First-principles data

Compound  Space group  Functional  Result
Y3Pd4Zn7  C2/m  r2SCAN meta-GGA  formation energy -0.63 eV per atom
C9H18O5  P21  r2SCAN+rVV10  electrons per atom (filled shells, C 2p) 2.8; band centre from the valence band top (filled shells, C 2p) -4.71 eV; electrons per atom (filled shells, H 1s) 0.6; band centre from the valence band top (filled shells, H 1s) -5.05 eV; electrons per atom (filled shells, O 2p) 4.8; band centre from the valence band top (filled shells, O 2p) -3.63 eV
SrScCu10  Pmmm  r2SCAN meta-GGA  colour CIELAB (L*) 80; colour CIELAB (a*) 3; colour CIELAB (b*) 5; colour CIELAB (C*) 6
SrZrTeO6  P312  r2SCAN meta-GGA  bulk modulus 95 GPa
Y4AgS2  Cmcm  r2SCAN meta-GGA  reflectance (450 nm) 34 %; reflectance (550 nm) 39 %; reflectance (633 nm) 38 %; reflectance (650 nm) 41 %
V7Ga  I4/mmm  r2SCAN meta-GGA  interband ε2 (3 eV) 25; interband ε2 (5 eV) 8.1
K2BeSnS4  I-4  r2SCAN+rVV10  mean Bader charge (K) 0.82 e; mean Bader charge (Be) 1.68 e; mean Bader charge (Sn) 1.54 e; mean Bader charge (S) -1.22 e
Cd2Zn2SF6  Fd-3m  HSE06 hybrid DFT  calculated least direct gap 4.96 eV; calculated band gap with spin-orbit coupling 4.94 eV
CsThTe2Br  P2_1/m  r2SCAN+rVV10  quadrupole coupling size (Th) 478 MHz; highest NQR line (Th) 143 MHz; field gradient Vzz (Br) 6.87 ×10²¹ V/m²; field gradient's asymmetry (Br) 0.46; quadrupole coupling size (Br) 51.3 MHz; highest NQR line (Br) 26.5 MHz
Y2RuSn  P4/mmm  r2SCAN meta-GGA  interband ε2 (0.5 eV) 34; interband ε2 (0.75 eV) 25; interband ε2 (1 eV) 33; interband ε2 (1.25 eV) 32; interband ε2 (1.5 eV) 25; interband ε2 (2 eV) 23
C14H8CuN4S2  C2/c  r2SCAN+rVV10  nearest neighbours (C–H) 1.08 Å; nearest neighbours (C–N) 1.18 Å; nearest neighbours (C–C) 1.36 Å; nearest neighbours (C–S) 1.62 Å; nearest neighbours (Cu–N) 1.93 Å
Ca2SiF8  C2/m  r2SCAN meta-GGA  mean Bader charge (Ca) 1.71 e; mean Bader charge (Si) 3.42 e; mean Bader charge (F) -0.86 e
Mg2Ag3In  C2/c  r2SCAN meta-GGA  states at the Fermi level per eV per atom of its element (Ag 4d) 0.033; states at the Fermi level per eV per atom of its element (In 5s) 0.092; states at the Fermi level per eV per atom of its element (In 5p) 0.35
YAlGe  P-6m2  r2SCAN meta-GGA  electrons per atom (filled shells, Y 4d) 2.3; band centre from the Fermi level (filled shells, Y 4d) -2.53 eV; electrons per atom (filled shells, Al 3p) 2.1; band centre from the Fermi level (filled shells, Al 3p) -4.22 eV; electrons per atom (filled shells, Ge 4s) 1.2; band centre from the Fermi level (filled shells, Ge 4s) -10.14 eV
Ba2Pt  Fm-3m  r2SCAN meta-GGA  states at the Fermi level 0.57 per eV per atom
Zr5AgSn3  P63/mcm  r2SCAN meta-GGA  mean Bader charge (Zr) 1.12 e; mean Bader charge (Ag) -0.93 e; mean Bader charge (Sn) -1.57 e
Ba2CrNbO6  P6_3/mmc  r2SCAN+U shifted to the HSE06 gap  refractive index at 589 nm (across c) 2.26; refractive index at 589 nm (along c) 2.30
Ba2Ga3Bi2  C2/m  r2SCAN+rVV10  wavelength (dip in reflectance) 560 nm; reflectance (dip in reflectance) 47 %
Ca2RhRuO6  P21/c  r2SCAN meta-GGA  bulk over shear modulus 2.23; longitudinal sound speed 7.31 km/s; transverse sound speed 3.87 km/s; mean sound speed 4.33 km/s; Debye temperature 574 K; minimum lattice thermal conductivity 1.7 W/(m K)
Ba6Bi2NS  Fm-3m  r2SCAN+rVV10  interband ε2 (0.5 eV) 16; interband ε2 (0.75 eV) 5.7; interband ε2 (1 eV) 0.99; interband ε2 (1.25 eV) 0.40; interband ε2 (1.5 eV) 0.29; interband ε2 (2 eV) 6.0
Cs2TlPaS4  P2/m  r2SCAN + SOC  valence spin splitting 0.00 meV; valence spin splitting coefficient α 0.00 eV Å; conduction spin splitting 0.00 meV; conduction spin splitting coefficient α 0.00 eV Å
Sr4Zn6F19  I23  r2SCAN meta-GGA  nearest neighbours (Zn–F) 2.01 Å; nearest neighbours (Sr–F) 2.57 Å
Ag2SnAsTe4  P2/m  r2SCAN+rVV10  electrons per atom (filled shells, Ag 4d) 9.8; band centre from the Fermi level (filled shells, Ag 4d) -4.52 eV; electrons per atom (filled shells, Sn 5s) 1.7; band centre from the Fermi level (filled shells, Sn 5s) -6.88 eV; electrons per atom (filled shells, Sn 5p) 2.1; electrons per atom (filled shells, As 4s) 1.9
BaGeIrO6  P312  r2SCAN meta-GGA  nearest neighbours (Ge–O) 1.90 Å; nearest neighbours (Ir–O) 1.93 Å; nearest neighbours (Ba–O) 2.68 Å
Mn3Fe2W(PO4)6  P1  r2SCAN+U  magnetic moment 0.36 μB per atom
Ba3In2WO9  Immm  r2SCAN shifted to the HSE06 gap  refractive index at long wavelengths 2.07; electronic permittivity 4.30; refractive index at 589 nm 2.13; birefringence at long wavelengths 0.006; birefringence at 589 nm 0.007; Abbe number 28
TlMnBr3  Pnma  r2SCAN+U+rVV10  distance to the next valence band of its spin 0.01 eV
Cs4La3BiS8  R-3m  r2SCAN+rVV10  volume 31.7 Å³ per atom
Co3Zn10  Fmm2  r2SCAN meta-GGA  resistivity times mean free path along worst axis 25.7 ×10⁻¹⁶ Ω m²; spin polarisation of current 88 %
RbNdIn2I6  R3  r2SCAN+rVV10 shifted to the HSE06 gap  refractive index at long wavelengths 2.13; electronic permittivity 4.54; refractive index at 589 nm 2.29; birefringence at long wavelengths 0.046; birefringence at 589 nm 0.080; Abbe number 8.3
LiAg2PS4  I-42m  r2SCAN + SOC  valence spin splitting 7 meV; valence spin splitting coefficient α 0.22 eV Å; conduction spin splitting 0.00 meV
C14H14CdN4S2  P2_1/c  r2SCAN+rVV10  electron mass (at 6° from the normal to the bc plane) 1.7 m_e; electron mass (at 6° from c) 9.8 m_e; electron mass (along b) 13 m_e